Computed values

Within r²SCAN, the (331) facet of PtIn₆Ga₂O₈ (space group Fm3̄m, No. 225) (top layer In₂O (out of In₃GaO), then half a plane of O, 2 O, InGa (out of In₃GaO) and Pt, from the bulk band edges) is found to have an electron affinity of 3.85 eV. Within HSE, the (0001) facet of In₆TeO₁₂ (space group R3̄, No. 148) (top layer 3 O, then 3 O and 3 In, from the bulk band edges) is found to have an electron affinity of 5.22 eV. Within r²SCAN, the (001) facet of CaRuO₄ (space group Pbcn, No. 60) (top layer O, then O, from the bulk band edges) is found to have an electron affinity of 5.49 eV. The (101) facet of Ba₂CuO₃ (space group Immm, No. 71) (top layer Ba, then O, from the bulk band edges) was studied in HSE (remark: The ionisation energy lies outside the usual range, so it may be wrong), where its electron affinity equals -0.08 eV. Within r²SCAN, the (101) facet of RuSi₄P₄ (space group P1, No. 1) (top layer P, then P and Si, from the bulk band edges) is found to have an electron affinity of 3.96 eV. Within HSE, the (011̄2) facet of Ca₃GeN₃ (space group R3̄, No. 148) (top layer Ca, then N, from the bulk band edges) is found to have an electron affinity of 2.07 eV. The (111) surface of YSc5N6 (space group C2/m) (ending in YScN2 over Sc2N2, from the bulk band edges) was studied in r²SCAN, where its electron affinity equals 2.79 eV. The (022̄1) facet of Mn₃WO₆ (space group R3̄, No. 148) (top layer O, then Mn₂O, from the bulk band edges) was studied in r2SCAN+U, where its electron affinity equals 3.27 eV. The (201̄) facet of Cu₆Zn₃Sn₃Se₄S₈ (space group Cm, No. 8) (top layer Cu₆Se₄S₂, then Zn₃Sn₃S₆, from the bulk band edges) was studied in r²SCAN, where its electron affinity equals 5.36 eV. Within HSE, the (11-20) surface of TiTa3O6 (space group R-3) (ending in O over O (out of TaO2), TaO (out of TaO2) and TaO, from the bulk band edges) is found to have an electron affinity of 4.21 eV. Within r2SCAN+rVV10, the (001) facet of LaOI (lanthanum oxyiodide) (space group P4/nmm, No. 129) (top layer I, then La, from the bulk band edges) is found to have an electron affinity of 3.04 eV. The (100) surface of CrO(SeO4) (space group P-1) (ending in half a plane of O over Se, O, half a plane of O and O, from the bulk band edges) was studied in r²SCAN, where its electron affinity equals 8.24 eV.